DFT results

At the TASK level, BaY₂NiO₅ in P4/mbm shows a computed TASK band gap indirectness (E_dir − E_g) of 0.05 eV.
At the vdW-DF-cx level, hafnium triselenide in P2₁/m shows an E_form of -1.03 eV atom⁻¹.
According to DFT-r2SCAN, MgZn₂N₂ in C2/c has a mean atomic volume of 11.4 Å3/atom.
According to r2SCAN, MoTe₂ grown at 800 °C (anion share 0.4) with Nb at a doping level of 10^20.46 cm⁻³ has a log10 p (cm^-3) of 20.46, an acceptor energy level of 0.0649 eV, a log10 dopant solubility [cm^-3] of 21.07 and a dopant chemical potential relative to saturation of -0.282 eV.
At the r2SCAN+rVV10 level, the (0001) surface of WSiO5 in P321 shows a valence band maximum below the vacuum level of 8.93 eV.
At the DFT-r2SCAN level, a neutral vacant Zn site in Pt₅Cu₃Zn₂ in R3̄m (Zn-rich) shows an energy of formation of 2.53 eV.
At the HSE06+D3 level, thallium(I) sulfide in P3̄m1 shows an E_form of -0.33 eV atom⁻¹. In experiments on Tl2S (R-3), the formation enthalpy is -97.1 kJ/mol, or -0.335 eV/atom (298 K).
According to r2SCAN+rVV10, Li₂Ba₃HfSi₃ in Pmmn has a calculated density of 4.59 g/cc, an E_hull (compound itself excluded from the hull) of 47 meV/atom, a cohesive energy per atom of 3.91 eV atom⁻¹ and a N(E_F) of 0.05 per eV per atom.